DFT results

[DFT (PBEsol)] tetragonal Nb2CN in P4/mmm (remark: doubtful: it includes the strain energy of another functional's geometry): energy of mixing from NbC and NbN in the Fm-3m structure = -9.180 meV/atom